iron chromite in Fd-3m, (001) in-plane biaxial strain of -1% by r2SCAN+rVV10 (remark: doubtful) → electronic DOS in a window of about ±0.4 eV centered on the Fermi energy 0.384 states/eV per atom, DOS spin polarization near EF 98.26 %
ScInN₂ in R-3m by LDA → computed lowest direct bandgap 2.559 eV
Sr₂TiZnO₆ in P4/mmm by GGA-PBE (remark: doubtful: it includes the strain energy of another functional's geometry) → E_form -2.28 eV atom⁻¹
In₄PAs₃ in Pmm2, (001) in-plane biaxial strain of +3.6% by PET-OMat-S (machine-learned potential) → volume 29.7 Å³ per atom
2H-tungsten diselenide in P6₃/mmc, -3% uniaxial deformation along [0001] by GFN1-xTB (tight binding) → strain energy per atom 4.856 meV atom⁻¹, applied uniaxial stress (σ > 0 for tension) -3.032 GPa
YGaN2 in R-3m, on the lattice of ScGaN2 by optB88-vdW → conduction-band effective mass 0.38 mₑ
TlMnF₄ in P-43m by MACE-MPA-0 (machine-learned potential) → volume 22.9 Å³ per atom
Sc₅AlN₆ in P-6m2 by GGA-PBE → volume 13.0 Å³ per atom